First-principles data

Q: What does DD-r2SCAN give for an iridium-for-hafnium substitution in monoclinic hafnium(IV) oxide (spin magnetic moments of 1 and 0 μB in charge states -2 and -3, respectively) (remark: one charge is never the lowest (negative U); such values missed their lab check)?
A: The vertical emission energy for radiative capture of an electron by the defect in charge state -2 is 0.81 eV and the vertical excitation energy from the defect level to the CBM, initial charge state -3 is 2.86 eV.